| Crystal | Symmetry | Case | Theory | Remark | Result |
|---|---|---|---|---|---|
| Heusler MgNi₂In | Fm3̄m, no. 225 | Pb_Mg, 1 in every 8 substituted | LDA | - | density of states within about 0.4 eV of the Fermi energy 0.593 states/eV per atom |
| orthorhombic TiMo₂Ge₆ | C222, no. 21 | - | r2SCAN+rVV10 | - | density of states within about 0.4 eV of the Fermi energy 0.366 states/eV per atom |
| rhombohedral Mn₅Te₆ | R3̄, no. 148 | - | r2SCAN | doubtful: it relaxed to a cell whose proportions differ from the given one's by over 8% | density of states within about 0.4 eV of the Fermi energy 0.389 states/eV per atom; spin polarization near EF 91.56 %; G_Hill 16.74 GPa; polycrystalline Young's modulus (Hill) 45.18 GPa; second-order elastic constant C11 76.97 GPa; second-order elastic constant C12 37.45 GPa |
| Sr3CaAl8 | P3m1 | Ga substituting for Al (site 1 of 4), 1 in 24 | TASK | - | density of states within about 0.4 eV of the Fermi energy 0.401 states/eV per atom |
| hexagonal CaCu₂Al₃ | P6/mmm, no. 191 | - | HSE06 | doubtful | density of states within about 0.4 eV of the Fermi energy 0.209 states/eV per atom |
| tetragonal SrLa₄Te₅ | I4/mmm, no. 139 | - | N12 | - | density of states within about 0.4 eV of the Fermi energy 1.090 states/eV per atom |
| trigonal PdNiCuIn₂ | P3m1, no. 156 | - | HSE06 | - | density of states within about 0.4 eV of the Fermi energy 0.357 states/eV per atom |
| SnSi6C4Ge3 | P1 | B substituting for Si (site 1 of 6), 1 in 18 | HSE06 | - | density of states within about 0.4 eV of the Fermi energy 0.092 states/eV per atom |
| tetragonal MgZr₉In₂ | P4/mmm, no. 123 | - | HSEsol | - | density of states within about 0.4 eV of the Fermi energy 0.748 states/eV per atom |
| Pt4InP | P4/mmm | neutral P-on-In antisite, 24-atom cell | LAK | - | density of states within about 0.4 eV of the Fermi energy 0.325 states/eV per atom |
| orthorhombic Ni₇PdCu₄Sn₄ | Pmmm, no. 47 | - | HSEsol+SOC | - | density of states within about 0.4 eV of the Fermi energy 0.390 states/eV per atom; Pd₂CuSn–Ni₂CuSn mixing energy (Pmmm endmembers as reference) 13.34 meV atom⁻¹ |
| orthorhombic LaNi₄Si | Cmmm, no. 65 | Hf_La, 1 in every 6 substituted | HSE06 | - | density of states within about 0.4 eV of the Fermi energy 0.420 states/eV per atom |
| Ta2AlC MAX phase | P63/mmc | Si substituting for Al, 1 in 8 | r2SCAN | - | density of states within about 0.4 eV of the Fermi energy 0.321 states/eV per atom |
| monoclinic Mg₃Au₂Ag₂ | C2/m, no. 12 | - | r2SCAN | - | density of states within about 0.4 eV of the Fermi energy 0.258 states/eV per atom |
| ScCo4Al | F-43m | - | r2SCAN | - | density of states within about 0.4 eV of the Fermi energy 0.914 states/eV per atom; spin polarization near EF -47.10 %; largest on-site spin moment 1.704 Bohr magnetons |
| cubic Sr₂ZrAlO₆ | Fm3̄m, no. 225 | - | LDA | - | density of states within about 0.4 eV of the Fermi energy 0.487 states/eV per atom |
| tetragonal BaSr₂Ca₃ | P4/mmm, no. 123 | Y_Sr, 1 in every 8 substituted | r2SCAN | - | density of states within about 0.4 eV of the Fermi energy 1.433 states/eV per atom |
| monoclinic tungsten monoboride | C2/c, no. 15 | Cl_B, 1 in every 14 substituted | PBEsol | - | density of states within about 0.4 eV of the Fermi energy 0.380 states/eV per atom |
| trigonal YbPdTl | P31m, no. 157 | In_Tl, 1 in every 9 substituted | r2SCAN | doubtful | density of states within about 0.4 eV of the Fermi energy 3.774 states/eV per atom |
| tetragonal LaNiGa₃ | I4mm, no. 107 | - | BEEF-vdW | - | density of states within about 0.4 eV of the Fermi energy 0.525 states/eV per atom |
| tetragonal Rh₄CoAl₅ | P4/mmm, no. 123 | - | r2SCAN | - | density of states within about 0.4 eV of the Fermi energy 0.252 states/eV per atom; spin polarization near EF 18.45 %; largest on-site spin moment 0.718 Bohr magnetons |
| orthorhombic Co₇Ni₅ | Pmm2, no. 25 | - | r2SCAN | - | density of states within about 0.4 eV of the Fermi energy 0.968 states/eV per atom; spin polarization near EF -73.76 %; largest on-site spin moment 1.952 Bohr magnetons |
| monoclinic Ag₃In | C2/m, no. 12 | Zn_In, 1 in every 8 substituted | r2SCAN | - | density of states within about 0.4 eV of the Fermi energy 0.297 states/eV per atom |
| D019 Fe3Sn | P63/mmc | Pt substituting for Sn, 1 in 6 | r2SCAN+rVV10 | - | density of states within about 0.4 eV of the Fermi energy 0.572 states/eV per atom; spin polarization near EF -38.02 %; largest on-site spin moment 2.818 Bohr magnetons |